Computed values

According to optB88-vdW//r2SCAN+rVV10, the reaction [C2F3O2]* + HfCl4 → Cl* + [C2F3O2]HfCl3 at a full inhibitor layer of CF3COOH (bound by CF3COOH + NH2* → C2O2F3* + NH3; 3.4 per nm²), less one molecule per cell, on amorphous Si3N4 with 4.3 NH2 and 4.3 NH per nm² (1.16 nm² cell) (remark: not checked against measurements; its edge-sharing tetrahedra may be unusually reactive; one patch of a glass that a learned potential made; the slab has a lower form) has a transition-state energy referenced to the reactants at infinite separation of 0.83 eV, a barrier height measured from the adsorbed state of 1.87 eV, a ΔE, separated reactants → adsorbed products of 0.00 eV and a reaction energy from the separated reactants to the separated products of 0.44 eV.
According to r2SCAN+rVV10 with HSE06 band edges, Sb_Cd in wurtzite cadmium(II) sulfide (remark: a further charge may be stable) has a lower limit of the stable charge states of 0.00 e.
According to HSE06, Cl_Si in Si (elemental silicon) (charge +2, spin 1/2, about C2v symmetry, nucleus: Cl with 2 Si at 2.39 to 2.47 Å, part of the defect, 2.97 Å from the atom with the most spin) (remark: the isotropic part lacks core polarization; in a test radical the isotropic part was over 25% off the all-electron value) has a ³⁵Cl isotropic hyperfine coupling constant of 253 MHz and an A_aniso(³⁵Cl) (A∥ = A_iso + 2A_aniso) of -0.66 MHz.
According to r2SCAN, an O atom (bonded to 1 In, 1 Ga and 1 Zn; 2.73 Å from the defect) at interstitial H (charge -1; as a hydroxyl; nearest metals Ga at 2.3 Å, Zn at 2.6 Å, Ga at 2.7 Å, Zn at 2.9 Å and Zn at 3.3 Å) in In-Ga-Zn oxide (amorphous, 1:3:2 metal atomic ratio) (remark: not checked against measurements; a learned potential made the glass; metals trap two of the electrons, and in HSE06 such forms are almost never as stable as charge +1; without the cell's charged background, about 0.2 eV higher per unit of positive charge; with the core hole its sign may differ) has an initial-state contribution to the O 1s binding energy shift from the average over O atoms in the defect-free film of -0.15 eV and an initial-state oxygen 1s core-electron binding energy minus that of the same atom without the defect of 0.12 eV.
According to r2SCAN-D4//ωB97X-D3(BJ), the gas-phase protolysis MoO2I2 + HCl → MoO2ClI + HI (remark: the same calculation in ωB97M-V missed its lab check on transition metals' reaction enthalpies) has a ΔH_rxn at 298 K of -1.0 kJ/mol.
At the r2SCAN level, vacancy-trapped sulfur in W (wolfram) in Im3̄m (vacancies in thermal equilibrium, H₂S and H₂ partial pressures of 1 bar each, neglecting compound formation) (remark: not checked against measurements) shows a log10 of the equilibrium concentration of dissolved S in atoms per host atom at 100 °C of -39.6, a log10 of the equilibrium concentration of dissolved S in atoms per host atom at 400 °C of -22.5 and a log10 of the equilibrium concentration of dissolved S in atoms per host atom at 800 °C of -14.4.
At the r2SCAN level, Mg-Si co-doped wurtzite Al₀.₇₅Sc₀.₂₅N with 2.08% Mg and 2.08% Si on the cation sites (fully relaxed Al₃₄Sc₁₂SiMgN₄₈ supercell, one special quasi-random structure) (remark: the same calculation in r2SCAN+rVV10 missed its lab check) shows an optical dielectric constant normal to the c-axis of 4.77 and an ε∞ (E ∥ c) of 4.99.
At the r2SCAN on r2SCAN+rVV10 geometries level, intact adsorbed TaCl5 on Al₂O₃(0001) (α phase, clean surface) (θ = 0.73 nm⁻²) shows a vacuum level (VL) shift due to the adsorbate, referenced to the adsorbate-free surface of 0.87 eV.
At the RPBE on rescaled rev-vdW-DF2 geometries level, a single Ni-for-Co substitution 0.9 Å under the mixed Co–Si termination of CoSi(100) (remark: the same calculation in rev-vdW-DF2 missed its lab check on pure metals) shows a segregation energy ΔE_seg referenced to a like site 4.3 Å beneath the surface (negative values favour this site) of -0.06 eV.
According to r2SCAN+rVV10, a free-standing (100) film of 6 cation layers cut from non-polar orthorhombic (Pbcn) HfO2 (indexed on a 4.9 × 5.7 × 5.2 Å cell, with 1 H2O taken up on each face per 30 Å² cell) (remark: not checked against measurements) has a surface stress along the 5.20 Å cell edge (tensile positive) of -2.16 N/m, a surface stress component perpendicular to the 5.20 Å axis (positive in tension) of -0.05 N/m and a shear surface stress along the 5.20 Å cell edge (absolute value) of 0.00 N/m.
According to PBE0-D3(BJ) on r2SCAN+rVV10 geometries, the reaction In-O + H2O → In-OH + H-O of one molecule with one In-O bond in InGaZnO₄ glass (a single bond of length 2.13 Å selected for low TS energy, target In bound to 5 O, departing O bound to 1 Ga plus 2 In at 94° and 120° from the bond) (remark: a learned potential made the glass; the attacked bond doesn't fully break) has a calculated supercell bandgap at the Γ point in the transition state of 3.37 eV and a calculated cell bandgap at the Γ point after the reaction of 3.39 eV.
At the r2SCAN-D4//ωB97X-D3(BJ) level, the dissociation of HfCl₄ into HfCl₃ and Cl in the gas phase (remark: not checked against measurements) shows a bond dissociation energy at 0 K of 5.24 eV.
At the PBEsol on r2SCAN geometries level, W substituting for Ag at the (111) coherent twin boundary in Ag (elemental silver) in Fm3̄m (remark: not checked against measurements; this method finds another magnetic state) shows a segregation energy at the site closest to the fault plane (negative = bound) of 0.093 eV and a ΔE_seg (most favorable site near the fault, negative = segregation favored) of 0.028 eV.
According to B3LYP-D4/C-PCM, the second intermediate (INT2) in Si-N bond cleavage by OH⁻(aq) in silicon nitride represented by the cluster Si(NH₂)F₂-NHSiH₃ (3 further explicit waters, etchant at 1 mol/L, associative path; at this point: adduct) has a Si–N_LG distance (LG: leaving group) of 2.032 angstrom, a length of the new Si-O bond of 1.642 angstrom and an angle of the new bond relative to the bond to the leaving group of 92 deg.
At the r2SCAN-D4/SMD//B3LYP-D4 level, the Si(NH₂)₃-NHSiH₃ + 2 HF reaction in water (Si–N cleavage, silicon nitride cluster model) (microsolvated by 3 additional H2O, c(preassociated etchant) = 1 mol/L, associative path) (remark: this method missed its lab check; probably overstates the barrier, as another protonated group would leave first; ωB97M-V's Si-N barriers are far below those from measured etch rates) shows a ΔG‡(25 °C, largest rise from reactants or any earlier minimum) of 46.0 kJ/mol and a common logarithm of the transition-state theory (TST) rate per bond per second with 1 molar pre-associated etchant at 25 °C of 4.7.
According to PBEsol, polar orthorhombic (Pca21) ZrO₂ with Ge on 9.38% of the cation sites (zero stress, single Zr₂₉Ge₃O₆₄ SQS, single domain, axis 1 ∥ long axis, axis 3 ∥ P (fluorite reference)) (remark: not checked against measurements) has a stress-form piezoelectric constant (e33) of -1.84 C/m2, a stress-form piezoelectric constant (e31) of -2.08 C/m2, a stress-form piezoelectric constant (e32) of -2.05 C/m2, a stress-form piezoelectric constant (e15) of -0.42 C/m2 and a stress-form piezoelectric constant (e24) of 1.33 C/m2.
At the HSE06 on r2SCAN+rVV10 geometries level, anatase TiO₂ co-doped with 1 Y and 1 Ta on Ti sites per 16 formula units (relaxed to zero stress, lowest-energy configuration sampled, SG P1) (remark: not checked against measurements) shows a calculated E_gap of 3.70 eV.
At the LDA level, polar orthorhombic (Pca2_1) Hf₀.₅Zr₀.₅O₂, Mo on 12.5% of cation sites, compensating cation vacancies on 6.25% of cation sites (zero stress, single Zr₁₄Hf₁₂Mo₄O₆₄ SQS, single domain, axis 1 ∥ long axis, axis 3 ∥ P (fluorite reference)) (remark: not checked against measurements) shows a stress-form piezoelectric constant (e31) of -3.51 C/m2, a stress-form piezoelectric constant (e32) of -2.06 C/m2, a stress-form piezoelectric constant (e15) of -0.48 C/m2 and a stress-form piezoelectric constant (e24) of 0.52 C/m2.
According to optB88-vdW//rev-vdW-DF2, CH₃O adlayer on Si-terminated C54-TiSi₂(111) (slab cell with a surface area of 1.36 nm²) (remark: not checked against measurements; the surface itself rearranges) has an average formation energy ΔE_form per adsorbed species at 2.9 adsorbates/nm², with gaseous CH₄, H₂O and H₂ as references of -0.17 eV, an average formation energy ΔE_form per adsorbed species at 5.9 adsorbates/nm², with gaseous CH₄, H₂O and H₂ as references of -0.15 eV, an average formation energy ΔE_form per adsorbed species at 7.3 adsorbates/nm², with gaseous CH₄, H₂O and H₂ as references of -0.10 eV, an average formation energy ΔE_form per adsorbed species at 8.1 adsorbates/nm², with gaseous CH₄, H₂O and H₂ as references of -0.08 eV and an average formation energy ΔE_form per adsorbed species at 8.8 adsorbates/nm², with gaseous CH₄, H₂O and H₂ as references of -0.06 eV.
At the harmonic transition-state theory on rev-vdW-DF2 level, dissociation of adsorbed HCl into Cl* and H* on Mo(110) at a Cl precoverage of 5.3 nm⁻² (slab cell with a surface area of 1.12 nm²) (remark: this method missed its lab check on clean surfaces' barriers; the layer rearranges into a higher form than its reference, and a lower one may exist; the saddle is mainly another motion than the bond's breaking) shows a log10 of the reverse rate constant in s⁻¹ at 300 °C, per site at unit coverages of -4.0.
According to ωB97M-V/SMD//B3LYP-D4, the intermediate in the aqueous cleavage of the Al-F bond of AlF2(H2O)3-F by F⁻ (3 further explicit waters, etchant at 1 mol/L, a path on which the metal first binds the new group; at this point: with the bond whole and a new group other than water on the metal) has an Al-F Wiberg bond order (bond to the leaving group) of 0.48, a central Al atomic charge (IAO) of 1.59 e and an IAO partial charge of the leaving fluorine atom of -0.65 e.
At the ωB97M-V/SMD//B3LYP-D4 level, the aqueous reaction H2O + Si(OH)3(OSiF(OSi(OH)3)2) → Si(OH)4 + Si(OH)3(OSiF(OH)(OSi(OH)3)) (1 M undissociated species in pure water, implicit solvent only) (remark: checked against only a few measurements) shows a ΔG_rxn at 25 °C of 7.4 kJ/mol and a reaction electronic energy of 39.8 kJ/mol.
According to r2SCAN, polar orthorhombic (Pca21) HfO₂ with Sr on 3.12% of the cation sites and compensating vacancies on 1.56% of the O sites ((001) thin film, in-plane biaxial strain -1%, one Hf₃₁SrO₆₃ quasirandom supercell, homogeneous ferroelectric switching along the Pbcm path in which O²⁻ penetrates the cation planes) (remark: the same calculation in r2SCAN+rVV10 missed its lab check; real films switch at far lower fields) has an Ec,int from the path's maximum slope, forward direction of 21.0 MV/cm and an Ec,int from the path's maximum slope, backward direction of 20.3 MV/cm.
At the PBEsol on r2SCAN geometries level, slip by 1/2[1-10] on (111) in AuAl2 in Fm-3m (between atomic planes 0.87 Å apart, between its closer planes) (remark: not checked against measurements) shows a γ_usf with in-plane atomic positions held fixed and relaxation along the plane normal of 2084 mJ/m².
At the HSE06 on r2SCAN geometries level, a Ga atom (bonded to 5 O; to 4 O without the defect; 3.27 Å from the defect) at an O vacancy (charge +2; the missing O was bonded to 3 Ga; nearest metals Ga at 1.8 Å, Ga at 2.1 Å, Ga at 2.3 Å, In at 2.8 Å and Ga at 3.3 Å) in In-Ga-Zn oxide (amorphous, 1:4:1 metal atomic ratio) (remark: such values missed their lab check; a learned potential made the glass; includes a lasting rearrangement of the glass) shows a ⁷¹Ga C_Q of -13.6 MHz.
At the rev-vdW-DF2 level, CH₃CHC(O)CHCHCHC* → CH₂CHC(O)CHCHCHC* + H* on Rh(111) (remark: this method missed its lab check) shows an activation barrier relative to the adsorbed reactant of 0.62 eV.
According to a collision-limit estimate on r2SCAN-D4//PBE0-D3(BJ), the gas-phase reaction AlEt3(NHMe2) → AlEt3 + HNMe2 (remark: not checked against measurements) has a log10 k∞ (s⁻¹), upper bound, 200 °C of 6.3, a log10 k∞ (s⁻¹), upper bound, 300 °C of 8.4 and a log10 k∞ (s⁻¹), upper bound, 400 °C of 9.9.
According to CCSD(T)//ωB97X-D3(BJ), the gas-phase reaction NH3 + Si(OCH3)(OSiH3)3 → Si(OH)(OSiH3)3 + CH3NH2 (second reactant: a molecular model of a methoxy group; surface modeled: silica) (remark: not checked against measurements) has a ΔH_rxn at 298 K of -10.2 kJ/mol.
According to HSE06, interstitial Au in bixbyite In2O3 in Ia-3 (remark: a lower state may be missing; spin-orbit coupling matters here, and is left out; less sure for a partly filled d or f shell; a charge may not be stable; the host's gap may be too narrow; this method missed its lab check) has a (3+/2+) thermodynamic transition level above the valence band edge of 0.76 eV, a (3+/2+) thermodynamic transition level below the conduction band edge of 1.85 eV, a (2+/+) thermodynamic transition level above the valence band edge of 0.78 eV and a (2+/+) thermodynamic transition level below the conduction band edge of 1.82 eV.
At the HSE06 level, Ni on C's site in C in Fd-3m (remark: this method missed its lab check on levels) shows a zero-phonon line (ZPL) for electron capture at q = +1 of 3.79 eV, a structural relaxation energy after a defect of charge +1 captures an electron of 0.32 eV, a ⟨ħω⟩ (e⁻ capture, initial q = +1) of 85 meV, a lower-bound Huang-Rhys factor for capture of an electron by the defect with charge +1 of 3.8, a classical nonradiative multiphonon (NMP) barrier for electron capture in charge state +1 of 9.34 eV and a luminescence peak if a centre of charge +1 captures an electron radiatively of 3.47 eV.
At the r2SCAN+rVV10 on r2SCAN geometries level, an Li atom inserted into amorphous MgAl₂O₄ (total charge +1, EF halfway between the band edges, sample mean over cells with the metal at each cell's lowest-energy site) (remark: not checked against measurements; a learned potential made the glass) shows a dissolution energy relative to bulk Li of -2.07 eV and a solution energy referenced to the isolated Li atom of -3.69 eV.
According to r2SCAN, interstitial H next to interstitial O in monoclinic ZrO2 in P21/c (charge -1, C1 symmetry, local vibrational mode: the highest of 3, mainly a stretch of O-H) has a harmonic vibrational frequency of 3651 cm⁻¹, a harmonic wavenumber with deuterium substituted for the hydrogen atom of the defect of 2656 cm⁻¹ and a harmonic LVM frequency with the defect's ¹⁶O replaced by ¹⁸O of 3639 cm⁻¹.